HISS predicts that a substitutional Se impurity at the O site (Se$_\text{O}$) in monoclinic InGaZnO$_4$ (space group No. 10) (with its cations ordered, on the O site with 2 Ga + 2 Zn neighbours at a mean 2.03 Å, net spin 0 μB at charge +2 and 1 μB at charge +1) (remark: one charge is never the lowest (negative U); one vibration describes it poorly; such barriers missed their lab check, and real ones can be far lower) has a classical capture barrier from the configuration-coordinate curves (hole capture at charge +1) of 0.06 eV. DFT-r2SCAN gives Mg at the Σ9 (221)[1-10] symmetric tilt grain boundary in fcc Cu (one solute atom per 0.77 nm²) (remark: this method missed its lab check) a segregation energy from a substitutional site in bulk Cu (negative if bound) (most stable site) of -0.33 eV. RPBE-D3//r2SCAN+rVV10 predicts that TiCl$_4$ adsorption on fluorinated bixbyite Y$_2$O$_3$(111), F coverage 9.3 nm⁻² (coverage 0.52 per nm², intact) (remark: not checked against measurements; one of several forms of this termination) has an adsorption energy (negative if bound) of -1.63 eV. r2SCAN ΔSCF gives H in an interstitial position adjacent to a substitutional Sn impurity at the Si site (H$_\text{i}$–Sn$_\text{Si}$) in alpha-quartz SiO$_2$ (space group No. 154) (charge -1, atom: O with 1 H at 0.99 Å and 1 Si at 1.58 Å, 1.0 Å from the defect) (remark: such values missed their lab check) a core-level O 1s binding-energy shift (relative to the perfect crystal) of -2.02 eV, an initial-state part of the O 1s shift (relative to the perfect crystal) of -2.10 eV and a final-state (screening) part of the O 1s shift (relative to the perfect crystal) of 0.08 eV. DFT-r2SCAN predicts that vacancy-assisted diffusion of substitutional Cl on O sites in monoclinic ZrO$_2$ (space group No. 14) (path: the lowest for long-range travel within one plane, charge +1) (remark: a rival form or path lies close; not checked against measurements) has a migration volume (positive if pressure raises the barrier) of 1.4 Å³, a slope of the migration barrier with tensile biaxial strain in the (001) plane of -13 meV/% and a slope of the migration barrier with tensile strain under uniaxial stress along [100] of -18 meV/%. rev-vdW-DF2 gives an ordered monolayer of the phosphonic acid C18H39O3P (R-PO(OH)2 → RPO3* + H2, R = octadecyl) on pristine Mo(110) (4.09 molecules per nm², 2 per cell) (remark: this kind of calculation missed its lab check) a monolayer thickness (from the uncoated surface's top atom to the molecules', not counting H) of 19.6 Å. DFT-r2SCAN predicts that substitutional Cl on Si sites at the MoSi$_2$(110)/TiN(111) interface (tetragonal MoSi$_2$, N-terminated TiN) (one solute atom per 0.71 nm², matched at 4:9 surface cells, rotated by 0.1°, TiN strained by 0.9% and 0.6%) (remark: not checked against measurements; an idealized interface, with no sites tried inside the TiN; the fracture surfaces are metastable) has a free-surface segregation energy from a substitutional site in bulk MoSi2 (negative if bound) (solute on the TiN fracture surface) of -4.04 eV. LAK on r2SCAN geometries gives an O atom (neighbours Ga at 1.85 Å (which has 4 O), Ga at 1.89 Å (3 O), Ga at 1.96 Å (6 O); 3.03 Å from the defect) at an O vacancy (charge +1; the missing O was bonded to 3 Ga; nearest metals Ga at 1.6 Å, Ga at 1.8 Å, Ga at 2.1 Å, Ga at 3.2 Å and Ga at 3.9 Å) in amorphous In-Ga-O with In:Ga = 1:5 (remark: not checked against measurements; a learned potential made the glass; this form is never the stable one in HSE06) an isotropic ¹⁷O hyperfine coupling of -44.1 MHz, a principal ¹⁷O hyperfine value (smallest in size) of -31.6 MHz, a principal ¹⁷O hyperfine value (middle in size) of -31.6 MHz and a principal ¹⁷O hyperfine value (largest in size) of -69.0 MHz. r2SCAN on r2SCAN+rVV10 geometries predicts that a Cl atom (bonded to 3 Ru of the surface) of reacted WOCl4 (split into Cl3OW (on Ru) and Cl (on Ru)) on bare Ru(0001) (coverage 0.99 per nm²) (remark: other products may be lower) has a Bader charge of Cl (ground state) of -0.45 e, a Bader charge of Cl (with the core hole, counting its charge) of -0.02 e and an adsorbate's gain of Bader electrons with the core hole (which overstates the charge transfer) of 0.65. HISS gives Cr on Hf's site in monoclinic HfO2 (space group P21/c) (net spin 1 μB at charge +1 and 2 μB at charge 0) (remark: this method missed its lab check) a transition level above valence band (+1/0) of 0.77 eV and a transition level below conduction band (+1/0) of 5.81 eV. RPBE//r2SCAN+rVV10 gives the removal of one surface atom as Ir(g) on Ir(100) + 27.2 H/nm² (adsorbed on the bare surface) (1.18 nm² cell) (remark: not checked against measurements; an upper bound) a removal energy (at the easiest site found, with any ligands taken from the surface) of 7.42 eV. rev-vdW-DF2 on r2SCAN+rVV10 geometries predicts that the reaction Si-CH3 + H2 → Si-H + CH4 of one molecule with one Si-CH3 bond in organosilicate glass (SiCOH) with one methyl group to each Si (modelled as Si22C22O33H66) (at one 1.84 Å bond picked as typical, with the attacked Si bonded to 3 O and 1 C, and the leaving C to 3 H and 1 Si at angles of 110°, 111° and 113° to the bond) (remark: the same calculation in r2SCAN+rVV10 missed its lab check on reaction energies; the glass is a bond-switching model) has a reaction energy (from the free gas and the empty glass, with the by-product removed to the gas, negative if favourable) of 0.00 eV. rev-vdW-DF2 gives the reaction cyclo[CH(SiCl$_3$)CHCHCHCH]* → cyclo[CH(SiCl$_2$)CHCHCHCH]* + Cl* on Si-terminated NiSi$_2$(111) a Cl-Si distance in the transition state (breaking bond) of 2.38 Å, a magnitude of the transition state's imaginary frequency (rigid slab) of 146 cm-1, a net Bader charge on the adsorbate in the transition state of -1.33 e and a zero-point correction to the forward barrier of -0.03 eV. DFT-HSE06 predicts that P on O's site in beta-Ga2O3 (space group C2/m) (charge +2, spin 1/2, on the O site with 3 Ga at a mean 1.91 Å, about C1 symmetry, nucleus: O with 3 Ga at 1.85 to 1.95 Å, 2.76 Å from the atom with the most spin) (remark: this charge is never the stable one) has a principal ¹⁷O hyperfine value (smallest in size) of -11.8 MHz, a principal ¹⁷O hyperfine value (middle in size) of -12.1 MHz, a principal ¹⁷O hyperfine value (largest in size) of -31.8 MHz and a core-polarization part of the isotropic ¹⁷O hyperfine coupling of 5.11 MHz. HISS gives interstitial molecular O$_2$ in amorphous In-Ga-Zn-O with In:Ga:Zn of 2:1:2 (mean over sites beside voids) (remark: a learned potential made the glass; not checked against measurements, and a related check on crystals missed) an effective correlation energy U of 0.31 eV. ωB97X-D3(BJ) predicts that the product complex of the gas-phase reaction Zr(N(CH3)2)4 + Si(OH)(NH2)3 → Zr(OSi(NH2)3)(N(CH3)2)3 + HN(CH3)2 (singlet; second reactant: a molecular model of a silanol on nitride; surface modeled: silicon nitride) has an entropy at 298 K and 1 bar relative to the separated reactants of -208.3 J/(mol K) and a total Hirshfeld charge on the first reactant's atoms of 0.17 e. ωB97X-D3(BJ) predicts that gaseous Ru(CO)2(CNMe) (name: dicarbonyl(methyl isocyanide)ruthenium) has a shortest Ru-C distance (center to ligand) of 1.788 Å, a longest Ru-C distance (center to ligand) of 2.024 Å, a smallest C-Ru-C angle of 87 degrees and a largest C-Ru-C angle of 175 degrees. r2SCAN + Boltzmann transport predicts that PtSi(010) substrate with the MnP-type structure and a thin melt-quenched Al$_2$O$_3$ coating (layer of 49 atoms per nm², mean of 2 samples, 134 Å² surface cell) (remark: this method missed its lab check on pure metals; a learned potential made the layer) has a diffuseness 1 - p of electron scattering (share of drift momentum lost, 0 if specular) of 0.845, an added resistivity times thickness per surface of a thick film (averaged over current directions) of 24.61 μΩ cm nm, an added resistivity times thickness per surface of a thick film (current along [100]) of 23.03 μΩ cm nm and an added resistivity times thickness per surface of a thick film (current along [001]) of 26.20 μΩ cm nm. DFT-r2SCAN predicts that polar orthorhombic (Pca21) HfO$_2$ with Er on 18.8% of the cation sites and compensating vacancies on 4.69% of the O sites (stress-free, one quasi-random Hf26Er6O61 cell) (remark: not checked against measurements; the polar phase is strongly distorted) has a lattice constant a of 5.219 Å, a lattice constant b of 5.103 Å and a lattice constant c of 5.128 Å. ωB97M-V//PBE0-D3(BJ) gives the gas-phase reaction SiCl3(NiPr2) → SiCl3 + NiPr2 (remark: not checked against measurements) a bond dissociation enthalpy at 298 K of 406.7 kJ/mol, a Gibbs energy of reaction at 298 K and 1 bar of 346 kJ/mol, a Gibbs energy of reaction at 500 K and 1 bar of 303 kJ/mol and a Gibbs energy of reaction at 700 K and 1 bar of 261 kJ/mol. DFT-r2SCAN gives a vacant Si site adjacent to a vacant C site (Va$_\text{Si}$–Va$_\text{C}$) in 4H-SiC (on the hexagonal site of Si and the quasi-cubic site of C, net spin 1 μB at charge +1 and 2 μB at charge 0) (remark: the spin is unsure; may be a broken-symmetry spin state; such barriers missed their lab check, and real ones can be far lower) a classical capture barrier from the configuration-coordinate curves (hole capture at charge 0) of 0.16 eV and a Marcus capture barrier (hole capture at charge 0) of 0.15 eV. HSE06 on r2SCAN geometries predicts that an O atom (bonded to 1 In, 1 Ga and 1 Zn; 3.58 Å from the defect) at an O vacancy holding two H (charge +2; as one H on metal and a hydroxyl; the missing O was bonded to 2 In and 1 Ga; nearest metals Ga at 1.9 Å, In at 2.1 Å, In at 2.2 Å, Ga at 3.2 Å and Ga at 3.2 Å) in amorphous mixed oxide of indium, gallium and zinc in the atomic proportions 1:3:2 (remark: such values missed their lab check; a learned potential made the glass) has a quadrupole coupling C_Q of ¹⁷O of -5.63 MHz. LAK on r2SCAN geometries gives C-doped GaAs (F-43m, 3.4×10²⁰ cm⁻³, 1.56% of As sites substituted) (periodic array of neutral dopants, at the undoped r2SCAN lattice, no spin-orbit coupling) (remark: the same calculation in HSE06 missed its lab check) a rise of the absorption edge of 0.169 eV, an optical effective mass of the holes of 0.418 m_e and a unscreened plasma energy of 1.06 eV. ωB97M-V//ωB97X-D3(BJ) gives the gas-phase dissociation Ga(vinyl)3⁺ → Ga(vinyl)2⁺ + C2H3 (remark: not checked against measurements) a dissociation energy at 0 K of 0.92 eV.